Computed values

hexagonal YMgAg [#189] was studied in r2SCAN meta-GGA, where its average self-force constant of Y equals 65 N/m, its average self-force constant of Mg equals 64 N/m and its average self-force constant of Ag equals 61 N/m.
orthorhombic silver(III) fluoride (AgF₃) [#62] was studied in r2SCAN meta-GGA, where its average self-force constant of Ag equals 373 N/m and its average self-force constant of F equals 94 N/m.
Within r2SCAN meta-GGA, monoclinic Ba₃Si₄P₆ [#11] is found to have an average self-force constant of Ba of 59 N/m, an average self-force constant of Si of 213 N/m and an average self-force constant of P of 151 N/m.
Within r2SCAN+U, orthorhombic Zn₂VO₄ [#74] is found to have an average self-force constant of Zn of 156 N/m, an average self-force constant of V of 315 N/m and an average self-force constant of O of 202 N/m.
tetragonal Sr₃GeO₅ [#130] was studied in r2SCAN meta-GGA, where its average self-force constant of Sr equals 118 N/m, its average self-force constant of Ge equals 608 N/m and its average self-force constant of O equals 185 N/m.
Within r2SCAN+U, CoPtIrO6 [P-31c] is found to have an average self-force constant of Co of 118 N/m, an average self-force constant of Pt of 651 N/m, an average self-force constant of Ir of 653 N/m and an average self-force constant of O of 235 N/m.
monoclinic MnTi₂O₅ [#15] was studied in r2SCAN+U, where its average self-force constant of Mn equals 139 N/m, its average self-force constant of Ti equals 349 N/m and its average self-force constant of O equals 198 N/m.
CaSn5Te6 [C2/m] was studied in r2SCAN+rVV10, where its average self-force constant of Ca equals 61 N/m, its average self-force constant of Sn equals 41 N/m and its average self-force constant of Te equals 58 N/m.
Within r2SCAN meta-GGA, trigonal YbZn₂P₂ [#164] is found to have an average self-force constant of Yb of 89 N/m, an average self-force constant of Zn of 84 N/m and an average self-force constant of P of 141 N/m.
Within r2SCAN meta-GGA, orthorhombic RbY₂CuS₄ [#63] is found to have an average self-force constant of Rb of 44 N/m, an average self-force constant of Y of 127 N/m, an average self-force constant of Cu of 63 N/m and an average self-force constant of S of 111 N/m.
Within r2SCAN+U, triclinic CoTi(PO₄)₂ [#2] is found to have an average self-force constant of Co of 160 N/m, an average self-force constant of Ti of 401 N/m, an average self-force constant of P of 982 N/m and an average self-force constant of O of 349 N/m.
Within r2SCAN+rVV10, rhombohedral CrHf₃Se₈ [#166] is found to have an average self-force constant of Cr of 128 N/m, an average self-force constant of Hf of 157 N/m and an average self-force constant of Se of 117 N/m.
Within r2SCAN meta-GGA, Heusler ScPd₂Al [#225] is found to have an average self-force constant of Sc of 140 N/m, an average self-force constant of Pd of 66 N/m and an average self-force constant of Al of 88 N/m.
Within r2SCAN meta-GGA, Mn2Au [I4/mmm] is found to have an average self-force constant of Mn of 109 N/m and an average self-force constant of Au of 116 N/m.
perovskite samarium scandium oxide was studied in r2SCAN meta-GGA, where its average self-force constant of Sm equals 216 N/m, its average self-force constant of Sc equals 274 N/m and its average self-force constant of O equals 171 N/m.
monoclinic strontium hexahydroxozincate (Sr₂Zn(OH)₆) [#14] was studied in r2SCAN meta-GGA, where its average self-force constant of Sr equals 122 N/m, its average self-force constant of Zn equals 148 N/m, its average self-force constant of O equals 335 N/m and its average self-force constant of H equals 271 N/m.